Computed values

Ru(0001) + (2×2)-O_hcp at θ = 1/4, full inhibitor layer of butanethiol (bound by BuSH → C4H9S* + ½ H2), grafting density 5.7 molecules/nm², 1.76 nm² simulation cell by r2SCAN+rVV10 -> diameter of the largest hole left once the weakest-bound molecule is removed 1.4 Å, van der Waals footprint of the molecules as a fraction of the surface area 0.98, maximum pinhole diameter 0.7 Å, average height of each molecule's highest atom above the surface 6.7 Å
bare Ta(110), full inhibitor layer of butanethiol (bound by BuSH → C4H9S* + ½ H2), 1.23 nm² cell, 5.7 molecules per nm² by r2SCAN+rVV10 -> diameter of the largest hole left once the weakest-bound molecule is removed 1.8 Å, van der Waals footprint of the molecules as a fraction of the surface area 1, maximum pinhole diameter 0.2 Å, average height of each molecule's highest atom above the surface 7.7 Å
clean W(110), full inhibitor layer of aniline (bound by aniline → C6H6N* + ½ H2), grafting density 2.7 molecules/nm², 1.48 nm² simulation cell by r2SCAN+rVV10 -> diameter of the largest hole left once the weakest-bound molecule is removed 4.2 Å, van der Waals footprint of the molecules as a fraction of the surface area 0.90, maximum pinhole diameter 1.9 Å, average height of each molecule's highest atom above the surface 3.5 Å